B2GP-PLYP-D3(BJ)//ωB97X-D3(BJ) run on gaseous RuMe4, name: tetramethylruthenium (remark: not checked against measurements) finished: vertical IE = 7.46 eV, IP_ad = 7.37 eV, adiabatic electron affinity = 0.15 eV, vertical photodetachment energy of the anion = 1.28 eV
B2GP-PLYP-D3(BJ)//ωB97X-D3(BJ) run on gaseous GeBrI, name: bromoiodogermylene finished: vertical IE = 9.30 eV
B2GP-PLYP-D3(BJ)//ωB97X-D3(BJ) run on gaseous S(O)H2, name: dihydridooxosulfur finished: vertical IE = 10.25 eV
ωB97M-V//ωB97X-D3(BJ) run on gaseous AlH2(SMe), name: dihydrido(methanethiolato)aluminium (remark: not checked against measurements) finished: vertical IE = 9.44 eV, IP_ad = 9.00 eV, adiabatic electron affinity = 0.28 eV, vertical photodetachment energy of the anion = 1.09 eV
r2SCAN-D4//ωB97X-D3(BJ) run on gaseous Hf(OMe)4, name: tetramethoxohafnium (remark: not checked against measurements) finished: vertical IE = 8.54 eV, IP_ad = 8.75 eV
B2GP-PLYP-D3(BJ)//ωB97X-D3(BJ) run on gaseous Fe(O2CH)2, name: bis(formato)iron (remark: not checked against measurements) finished: vertical IE = 9.51 eV, IP_ad = 9.03 eV
ωB97M-V//ωB97X-D3(BJ) run on gaseous B(NMe2), name: (dimethylamido)boron finished: vertical IE = 8.56 eV
PBE0-D3(BJ)//ωB97X-D3(BJ) run on gaseous GeCl3(Me-amd), name: trichloro(N,N'-dimethylacetamidinato)germane (remark: not checked against measurements) finished: vertical IE = 8.64 eV, IP_ad = 8.22 eV, adiabatic electron affinity = 1.22 eV, vertical photodetachment energy of the anion = 2.82 eV
ωB97M-V//ωB97X-D3(BJ) run on gaseous Ti(tBu)Cl3, name: (tert-butyl)trichlorotitanium (remark: not checked against measurements) finished: vertical IE = 9.28 eV, electron affinity at the fixed neutral geometry = 1.81 eV, adiabatic electron affinity = 2.38 eV, vertical photodetachment energy of the anion = 2.75 eV
r2SCAN-D4//ωB97X-D3(BJ) run on gaseous PH2(NEt2), name: (diethylamino)phosphine (remark: not checked against measurements) finished: vertical IE = 8.21 eV, IP_ad = 7.34 eV
PBE0-D3(BJ)//ωB97X-D3(BJ) run on gaseous MgCpBr, name: bromo(cyclopentadienyl)magnesium (remark: not checked against measurements) finished: vertical IE = 9.02 eV, IP_ad = 8.74 eV, adiabatic electron affinity = 0.46 eV, vertical photodetachment energy of the anion = 1.30 eV
r2SCAN-D4//ωB97X-D3(BJ) run on gaseous ZnHBr, name: bromohydridozinc (remark: not checked against measurements) finished: vertical IE = 10.70 eV, IP_ad = 10.59 eV, adiabatic electron affinity = 0.48 eV, vertical photodetachment energy of the anion = 1.57 eV
B2GP-PLYP-D3(BJ)//ωB97X-D3(BJ) run on gaseous HfH2Cl, name: chlorodihydridohafnium (remark: not checked against measurements) finished: vertical IE = 7.91 eV, IP_ad = 7.40 eV, electron affinity at the fixed neutral geometry = 0.72 eV, adiabatic electron affinity = 0.70 eV, vertical photodetachment energy of the anion = 1.03 eV
PBE0-D3(BJ)//ωB97X-D3(BJ) run on gaseous MoCp(CO)(NO), name: carbonyl(cyclopentadienyl)(nitrosyl)molybdenum (remark: not checked against measurements; the double hybrid and the other functionals disagree) finished: vertical IE = 7.19 eV, IP_ad = 6.99 eV
r2SCAN-D4//ωB97X-D3(BJ) run on gaseous SiCl2(OEt), name: dichloro(ethoxo)silicon (remark: not checked against measurements) finished: vertical IE = 8.48 eV, IP_ad = 7.25 eV, electron affinity at the fixed neutral geometry = 1.12 eV, adiabatic electron affinity = 2.32 eV, vertical photodetachment energy of the anion = 3.26 eV
r2SCAN-D4//ωB97X-D3(BJ) run on gaseous BH2(CF3), name: (trifluoromethyl)borane (remark: this method's mean absolute error is over its lab check's limit) finished: vertical IE = 12.39 eV
B2GP-PLYP-D3(BJ)//ωB97X-D3(BJ) run on gaseous SbO, name: antimony monoxide (remark: not checked against measurements) finished: vertical IE = 7.91 eV, IP_ad = 7.97 eV, electron affinity at the fixed neutral geometry = 1.28 eV, adiabatic electron affinity = 1.42 eV, vertical photodetachment energy of the anion = 1.39 eV
ωB97M-V//ωB97X-D3(BJ) run on gaseous SiH3(NSi2H6), name: trisilylamine (TSA) (remark: not checked against measurements) finished: vertical IE = 9.73 eV, IP_ad = 9.14 eV
ωB97M-V//ωB97X-D3(BJ) run on gaseous AlF3(CO), name: carbonyltrifluoroaluminium (remark: not checked against measurements; unsure, as CCSD(T) disagrees) finished: vertical IE = 14.07 eV
r2SCAN-D4//ωB97X-D3(BJ) run on gaseous BH2(OMe), name: methoxyborane (remark: not checked against measurements) finished: vertical IE = 10.96 eV, IP_ad = 9.92 eV
B2GP-PLYP-D3(BJ)//ωB97X-D3(BJ) run on gaseous SnCl2(py), name: dichloro(pyridine)tin (remark: not checked against measurements) finished: vertical IE = 8.77 eV, IP_ad = 8.21 eV, electron affinity at the fixed neutral geometry = 0.40 eV, adiabatic electron affinity = 0.90 eV, vertical photodetachment energy of the anion = 1.22 eV
ωB97M-V//ωB97X-D3(BJ) run on gaseous SnMe3(dmp), name: (3-dimethylaminopropyl)trimethyltin (remark: not checked against measurements) finished: vertical IE = 8.29 eV, adiabatic IP (cation undergoes rearrangement) = 7.12 eV
CCSD(T)//ωB97X-D3(BJ) run on gaseous H2S, name: hydrogen sulfide finished: vertical IE = 10.43 eV
CCSD(T)//ωB97X-D3(BJ) run on gaseous SiFClBrI, name: bromochlorofluoroiodosilane finished: vertical IE = 10.26 eV, IP_ad = 10.01 eV
B2GP-PLYP-D3(BJ)//ωB97X-D3(BJ) run on gaseous Cu(nacnac)(PH3), name: (N,N'-dimethyl-2,4-pentanediiminato)(phosphine)copper (remark: not checked against measurements; spin-contaminated) finished: vertical IE = 6.59 eV, IP_ad = 6.48 eV
PBE0-D3(BJ)//ωB97X-D3(BJ) run on gaseous NbOCl2, name: dichlorooxoniobium (remark: not checked against measurements) finished: vertical IE = 9.05 eV, IP_ad = 8.63 eV, electron affinity at the fixed neutral geometry = 1.79 eV
PBE0-D3(BJ)//ωB97X-D3(BJ) run on gaseous PF5, name: phosphorus pentafluoride finished: vertical IE = 14.75 eV
CCSD(T)//ωB97X-D3(BJ) run on gaseous Hf(SH)4, name: tetrakis(sulfanyl)hafnium (remark: not checked against measurements) finished: vertical IE = 9.95 eV, IP_ad = 9.27 eV, electron affinity at the fixed neutral geometry = 0.59 eV, adiabatic electron affinity = 1.19 eV, vertical photodetachment energy of the anion = 1.55 eV
CCSD(T)//ωB97X-D3(BJ) run on gaseous TeO2(OH)2, name: dihydroxodioxotellurium (remark: not checked against measurements) finished: vertical IE = 11.80 eV, IP_ad = 11.07 eV, electron affinity at the fixed neutral geometry = 1.02 eV, adiabatic electron affinity = 2.23 eV, vertical photodetachment energy of the anion = 3.58 eV
PBE0-D3(BJ)//ωB97X-D3(BJ) run on gaseous W(CO)4(SMe2), name: tetracarbonyl(dimethyl sulfide)tungsten (remark: not checked against measurements) finished: vertical IE = 7.49 eV, IP_ad = 7.24 eV, electron affinity at the fixed neutral geometry = 1.27 eV, adiabatic electron affinity = 1.48 eV, vertical photodetachment energy of the anion = 1.78 eV
r2SCAN-D4//ωB97X-D3(BJ) run on gaseous WO2Br2, name: dibromodioxotungsten (remark: not checked against measurements) finished: vertical IE = 10.89 eV, IP_ad = 10.97 eV, electron affinity at the fixed neutral geometry = 1.55 eV, adiabatic electron affinity = 2.11 eV, vertical photodetachment energy of the anion = 2.68 eV
PBE0-D3(BJ)//ωB97X-D3(BJ) run on gaseous Zn(SiCl3)Cl, name: chloro(trichlorosilyl)zinc (remark: not checked against measurements) finished: vertical IE = 10.33 eV, IP_ad = 9.76 eV, electron affinity at the fixed neutral geometry = 0.28 eV, adiabatic electron affinity = 1.35 eV, vertical photodetachment energy of the anion = 2.47 eV